formula & space group & case & method & remark & result \\
\hline
Zn4SeS3 & P-43m & interstitial Ti, an ordered alloy & HSE06 & a lower state may be missing; a charge may not be stable; a further charge may be stable; this method missed its lab check & highest stable charge 3 e \\
4H-SiC & - & P interstitial & HSE06 & a lower state may be missing; the guest may have taken a host atom's site; a further charge may be stable; this method missed its lab check & highest stable charge 5 e \\
Zn2SnO4 & P4122 & W on Zn's site, on the 4a site with 6 O neighbours at a mean 2.13 Å & r2SCAN with HSE06 band edges & a lower state may be missing; a further charge may be stable & highest stable charge 4 e; lowest stable charge 1 e \\
GaAlSb2 & P-4m2, no. 115 & substitutional Sn impurity at the Al site, chemically ordered alloy & HSE06 & this method missed its lab check & highest stable charge 1 e; lowest stable charge 0.00 e \\